Within DFT (LDA), CoSi2 (P-3m1) is found to have a computed band-gap energy of 0.00 eV. Within DFT (r2SCAN), Ge substituting for P in Al2NP (R-3m) (1 in 7) is found to have an energy of substitution of 1.25 eV. Within DFT-PBEsol, CoNiAl2 (P4/mmm) is found to have a length of lattice vector a of 2.820 Å and a c of 5.775 Å. Within DFT-PBEsol, a Zn2SrSb2(11-20) slab (P-3m1, trigonal) (9.0 Å thick layer) is found to have a surface energy γ of 0.50 J m-2.